Task: estimate the r2SCAN result for YSc₂In₂N₅ in #44 (uniaxial strain ε = +1% along [100]).
Answer: hole effective mass m_h* harmonically averaged over directions 0.576 m₀

Task: estimate the LDA+U result for SrCaHf₂O₆ in #225 (remark: doubtful).
Answer: hole effective mass m_h* harmonically averaged over directions 1.230 m₀